Calculated properties

a mean-field microkinetic model on r²SCAN+rVV10//rev-vdW-DF2 (worse than guessing on published processes) gives thermal ALD of CoAl on Al/Co-terminated CoAl(110) from CoCp2, then Al(CH3)3 (doses: 10 Pa for 2 s then 100 Pa for 10 s, with 5 s purges) (remark: this model missed its lab check; the model has no sink for the precursor's carbon, so any that stays limits growth; the slab's lower magnetic state isn't used; no growth of CoAl, with solid C favoured; that may be false, as this functional puts deposition too far uphill) a net Al GPC at 100 °C of 0.00 atoms/nm², a net Co GPC at 100 °C of 0.00 atoms/nm², a net Al GPC at 200 °C of 0.00 atoms/nm², a net Co GPC at 200 °C of 0.00 atoms/nm², a net Al GPC at 300 °C of 0.00 atoms/nm² and a net Co GPC at 300 °C of 0.00 atoms/nm².
a mean-field microkinetic model on RPBE//rev-vdW-DF2 (worse than guessing on published processes) gives the three-pulse thermal ALD process for Al₃Ti with TiI₄ first, Al(CH₃)₃ second and H₂ third on Al-terminated Al₃Ti(110) (doses: 10 Pa for 2 s then 100 Pa for 10 s then 100 Pa for 10 s, with 5 s purges) (remark: this model missed its lab check; saturation is unsure, as dense layers rebuild the surface; etching, with solid C favoured; that may be false, as this functional puts deposition too far uphill; the amount may depend on the film's assumed reach; the co-reactant alone keeps depositing its own metal) a net Al GPC at 300 °C of -11 atoms/nm², a net Ti GPC at 300 °C of -3.8 atoms/nm², a net Al GPC at 400 °C of -11 atoms/nm² and a net Ti GPC at 400 °C of -3.6 atoms/nm².
a mean-field microkinetic model on RPBE//rev-vdW-DF2 (worse than guessing on published processes) predicts that the three-pulse thermal ALD process for RuAl with Ru(CO)₅ first, AlCl₃ second and H₂ third on Al-terminated RuAl(100) (doses: 10 Pa for 2 s then 100 Pa for 10 s then 100 Pa for 10 s, with 5 s purges) (remark: this model missed its lab check; growth from the precursor alone may be false; the model has no sink for the precursor's carbon, so any that stays limits growth; no growth of RuAl, with solid C favoured; that may be false, as this functional puts deposition too far uphill; not yet steady) has a net Al GPC at 400 °C of -0.044 atoms/nm² and a net Ru GPC at 400 °C of 0.00 atoms/nm².
a mean-field microkinetic model on optB88-vdW//rev-vdW-DF2 (worse than guessing on published processes) predicts that thermal ALD of TiAl on Al-terminated γ-TiAl(110) from TiBr4, then AlI3, then H2 (doses: 10 Pa for 2 s then 100 Pa for 10 s then 100 Pa for 10 s, with 5 s purges) (remark: this model missed its lab check; saturation is unsure, as dense layers rebuild the surface; no growth of TiAl; that may be false, as this functional puts deposition too far uphill) has a net Al GPC at 100 °C of 0.00 atoms/nm² and a net Ti GPC at 100 °C of 0.00 atoms/nm².
a mean-field microkinetic model on rev-vdW-DF2 (worse than guessing on published processes) gives Al₃Ta grown by thermal ALD on Al-terminated Al₃Ta(110) with sequential pulses of Ta(CH₃)₃Cl₂ and then Al(CH₃CH(CH₂)CH₃)3 (doses: 10 Pa for 2 s then 100 Pa for 10 s, with 5 s purges) (remark: this model missed its lab check; growth from the precursor alone may be false; the model has no sink for the precursor's carbon, so any that stays limits growth; saturation is unsure, as dense layers rebuild the surface; the cycles deposit an excess of the co-reactant's metal, off the film's composition; the amount may depend on the film's assumed reach; the co-reactant alone keeps depositing its own metal) a net Al GPC at 300 °C of 1e+06 atoms/nm², a net Ta GPC at 300 °C of 9.3 atoms/nm², a net Al GPC at 400 °C of 7e+06 atoms/nm² and a net Ta GPC at 400 °C of 18 atoms/nm².
a mean-field microkinetic model on RPBE//rev-vdW-DF2 (worse than guessing on published processes) predicts that thermal ALD of CuAl2 on Al-terminated θ-CuAl2(001) from Cu(acac)2, then Al(CH3)3, then H2 (doses: 10 Pa for 2 s then 100 Pa for 10 s then 100 Pa for 10 s, with 5 s purges, acac: acetylacetonate) (remark: this model missed its lab check; the precursor already loosens a ligand as it lands; the model has no sink for the precursor's carbon, so any that stays limits growth; saturation is unsure, as dense layers rebuild the surface; no growth of CuAl2, with solid Al2O3 favoured; that may be false, as this functional puts deposition too far uphill) has a net Al GPC at 100 °C of 0.00 atoms/nm², a net Cu GPC at 100 °C of 0.00 atoms/nm², a net Al GPC at 200 °C of 0.00 atoms/nm² and a net Cu GPC at 200 °C of 0.00 atoms/nm².
a mean-field microkinetic model on rev-vdW-DF2 (worse than guessing on published processes) predicts that thermal ALD growth of Al₃Sc on aluminum/scandium-terminated Al₃Sc(111) by successive exposures to Sc(N,N'-dimethylacetamidinate)3, Al(CH₃)₃ and then H₂ (doses: 10 Pa for 2 s then 100 Pa for 10 s then 100 Pa for 10 s, with 5 s purges, Me-amd: N,N'-dimethylacetamidinate) (remark: this model missed its lab check; the precursor already loosens a ligand as it lands; the model has no sink for the precursor's carbon, so any that stays limits growth; saturation is unsure, as dense layers rebuild the surface; no growth of Al3Sc, with solid AlN favoured; that may be false, as this functional puts deposition too far uphill; not yet steady) has a net Al GPC at 200 °C of 0.23 atoms/nm², a net Sc GPC at 200 °C of 0.00 atoms/nm², a net Al GPC at 300 °C of 0.16 atoms/nm² and a net Sc GPC at 300 °C of 0.00 atoms/nm².